Simulation summary

When ScOCl in Pmmn is calculated with r²SCAN+rVV10, the linear pressure coefficient of E_g is 3.4 meV/GPa, the calculated band gap volume deformation potential is -0.09 eV, the calculated dE_g^dir/d ln V is -0.09 eV and the bulk modulus (K) is 27.1 GPa.